| Formula | Symmetry | System | Theory | Remark | Result |
|---|---|---|---|---|---|
| WNbSe$_{4}$ | #187 | Mo-on-W substitution, 1 in 4 | r²SCAN+rVV10 | - | lattice constant a 3.383 Å; lattice constant c 12.98 Å; mean distance from the doped site to its 6 nearest neighbours 2.549 Å; change in volume per atom 0.090 % |
| rhombohedral titanium aluminum gallium oxide TiAlGa₂O₆ | R3, no. 146 | - | vdW-DF2 | doubtful: it includes the strain energy of another functional's geometry | energy of formation -2.58 eV per atom |
| rutile NiF2 | P42/mnm | neutral H interstitial, 24-atom cell | DFT-r2SCAN | doubtful | net spin moment of the cell 0.444 μB; largest spin moment on one atom 1.727 μB |
| TaSiC2 | R3m | N substituting for C (next to 3 Si and 1 Ta), 1 in 14 | DFT-PBE | - | substitution energy -1.01 eV |
| clinoenstatite-type magnesium metagermanate | - | (001) slab, 5.1 Å film | DFT (LDA) | doubtful: it includes the strain energy of another functional's geometry | surface energy 1.40 J/m² |
| CdNiPt$_{2}$ | #12 | (010) slab, 5.5 Å film | DFT (LDA) | - | work function 5.04 eV |
| HfSSe | #156 | sheet, 2 layers | MS2 | doubtful | ionization potential 5.92 eV |
| CdIn | P4/nmm | (110) surface, 8.9 Å film | LDA (VWN) | doubtful: it includes the strain energy of another functional's geometry | surface energy 0.64 J/m² |